First-principles data

According to r2SCAN, Al in No. 225 (isotropic in-plane tensile strain, (110) orientation, out-of-plane lattice spacing optimized) has a change in volume when biaxially strained by 0.8% of 1.0 %, a change in volume when biaxially strained by 2% of 2.5 %, a change in volume when biaxially strained by 4% of 5.2 %, a change in volume when biaxially strained by 6% of 8.1 %, a change in volume when biaxially strained by 8% of 11.3 % and a change in volume when biaxially strained by 10% of 14.6 %. According to PBEsol, the band of the Si-O stretch of OH bonded to Si (mixed with the motion of the slab's own bonds; the higher in wavenumber of 2 such; one mode per cell) at the reacting site after the step O-SiH2I* + H2O → O-SiH2(OH)* + HI (earlier: SiH2I2 binds at O-H and loses I as HI) on (101)-oriented alpha-cristobalite SiO₂ with 4.9 Q3 Si-OH surface sites per nm² (slab model with a cell area of 1.6 nm²) (remark: not checked against measurements; the product may have lower forms) has an IR intensity per cell with the field normal to the surface of 63 km/mol. At the RPBE ΔSCF on r2SCAN+rVV10 geometries level, a surface Ru atom (bonded to O and 9 Ru, and to Si of the adsorbate; 1.0 Å below the adsorbate-free surface's top heavy atom; one of 2 alike) beside intact adsorbed SiH3 on 0.25 ML O(hcp)/Ru(0001)-(2×2) (coverage 0.99 × 10¹⁴ cm⁻²) (remark: its lab check passed, but had no case like this; at best metastable, as a reacted form is lower) shows a BE(Ru 3d5/2) relative to the Fermi edge with single-line experimental calibration of 279.96 eV and an EB(Ru 3d5/2) − EB(substrate Ru 3d5/2) of -0.04 eV. At the RPBE//rev-vdW-DF2 level, the reaction Ti(CH3)Cl3(g) + 7/4 Si2H6(g) → TiSi2(s) + 3/2 SiCl2(g) + 19/4 H2(g) + CH4(g) (remark: this method missed its lab check, putting depositions too far uphill) shows a reaction energy (electronic) of 0.92 eV, a thermodynamic driving force as ΔG of reaction at 200 °C, each gas at 1 bar of -1.50 eV, a thermodynamic driving force as ΔG of reaction at 300 °C, each gas at 1 bar of -1.97 eV and a thermodynamic driving force as ΔG of reaction at 400 °C, each gas at 1 bar of -2.44 eV. According to PBEsol + Landauer transport, substitutional Al on the Rh site at the 52.2° Σ75 (3 4̄ 0)/(2 1̄1 10) asymmetric grain boundary in CsCl-type RhAl (most stable configuration found, antisite areal density 1.5 nm⁻²) (remark: the same calculation in r2SCAN missed its lab check on pure metals' clean boundaries; a lower structure may exist) has an ASR (area-specific resistance) of 4.00 fΩ m², a mean electron reflection probability for incidence from the (3 4̄ 0) grain of 63.2 %, a mean electron reflection probability for incidence from the (2 1̄1 10) grain of 63.0 % and a G/A (Landauer) of 0.1579 ×10¹⁵ S/m². At the r2SCAN level, an O vacancy with one H inside, in amorphous InZnO (cation ratio In:Zn = 1:2) (averaged over sites) (remark: a learned potential made the glass; not checked against measurements; in r2SCAN it would probably ionise first at some sites) shows an easiest single-hop barrier for conversion of metal-bound hydrogen to hydroxyl, charge state +1 of 1.25 eV and a lowest Em for one H jump from metal to metal, charge +1 of 1.60 eV. At the LAK with a full core hole on r2SCAN geometries level, an O atom (neighbours Zn at 1.90 Å (which has 4 O), In at 2.15 Å (5 O), In at 2.17 Å (6 O), In at 2.35 Å (6 O)) in amorphous In-Ga-Zn-O (In:Ga:Zn = 3:1:2) (pristine structure from quench run 3, 1 eV line broadening, absolute energy scale set by the measured peak of ZnO) (remark: not checked against measurements; a learned potential made the glass) shows an O K-edge XAS peak cross-section (1st of 2 peaks) of 1.35 Mb and an O K-edge XAS intensity at the top of peak 2 of 2 (as a cross section) of 0.74 Mb. At the r2SCAN+rVV10 level, the band of the scissor of SiH2 bonded to C and Ge (one mode per cell) at the reacting site after the step SiH3CH3(g) → SiH2CH3* + H* (at neighbouring atoms of two dimers in one row (bare Si and bare Ge)) on clean Si(001)-2×1 (2.4 nm² cell) (remark: the product may have lower forms) shows a harmonic vibrational wavenumber ν̃ of 936 cm-1 and a ν̃_harm with H replaced by ²H of 687 cm-1. At the r2SCAN+rVV10//rev-vdW-DF2 level, C₆H₆* on Si-terminated t-MoSi₂(112) (remark: the same calculation in rev-vdW-DF2 missed its lab check) shows an adsorbate binding energy (negative = attractive) of -0.94 eV and a formation energy ΔEf with respect to gaseous CH₄ and H₂ of 6.32 eV. At the RPBE//rev-vdW-DF2 level, Mo(CH2CHCHCH2)2(CH2CHCHCH) adsorbed on Mo(110) (remark: the same calculation in rev-vdW-DF2 missed its lab check) shows a reaction energy of formation from solid molybdenum, gaseous CH₄ and gaseous H₂ of 12.36 eV. According to r2SCAN, an O atom (bonded to 3 In and 1 Zn; 3.67 Å from the defect) at an O vacancy holding one H (charge +1; as H on metal; the missing O was bonded to 2 In, 1 Ga and 1 Zn; nearest metals In at 2.1 Å, Ga at 2.1 Å, In at 2.2 Å, Zn at 2.4 Å and Zn at 3.4 Å) in amorphous In-Ga-Zn-O (In:Ga:Zn = 4:1:1) (remark: not checked against measurements; a learned potential made the glass; without the cell's charged background, about 0.2 eV higher per unit of positive charge; with the core hole its sign may differ) has an O 1s BE shift (initial state only) vs. mean O BE of the defect-free film of 0.07 eV and an initial-state chemical shift of the O 1s XPS binding energy from the same atom's defect-free value of 0.25 eV. According to rev-vdW-DF2, the reaction (EtCp)* → cyclo[C(CHCH3)CHCHCHCH]* + H* on Al/Co-terminated CoAl(110) (remark: not checked against measurements) has a ΔE_rxn (species adsorbed separately) of -0.46 eV. According to RPBE-D3//r2SCAN+rVV10, PCl₃ adsorbate on a hydroxylated monoclinic HfO₂(1̄11) surface with terminal and bridging OH coverages of 2.3 and 2.3 per nm², respectively (molecular adsorption, coverage 0.76 nm⁻²) (remark: not checked against measurements; at best metastable, as a reacted form is lower in r2SCAN+rVV10) has an electronic adsorption energy ΔE_ads, exothermic negative of -0.62 eV. At the PBE0-D3(BJ)//ωB97X-D3(BJ) level, dissociative ionization of gas-phase AlOCl₂ by electron impact to give AlOCl⁺ + Cl + 2e⁻ (remark: not checked against measurements) shows a minimum energy thermochemically required for the reaction at 0 K of 13.18 eV. According to HSE06//r2SCAN+rVV10, the reaction N(g) → N(surface) on originally adsorbate-free Ge(100) with buckled dimer rows in p(2×2) order, with 3.1 N nm⁻² added by adsorption (in-plane supercell area: 1.28 nm2) (remark: r2SCAN+rVV10 missed its lab check on metals; a rebuilt layer, which a real surface needn't reach) has a mean ΔE_rxn from zero up to this coverage of -4.58 eV. According to HSE06, Fe_Si in sinoite (Si₂N₂O) (charge +1, spin 3/2, about C1 symmetry, nucleus: O with 1 Si at 1.64 Å and 1 Fe at 1.74 Å, 1.74 Å from the atom with the most spin) (remark: the ground state is unsure) has a p-projected spin magnetization within the atom's PAW sphere of 0.139 electrons.